Calculated properties

| Crystal | Symmetry | Functional | K_0 [GPa] |
|---|---|---|---|
| Ba3PtAu2P3 | R32 | DFT-PBEsol | 73 |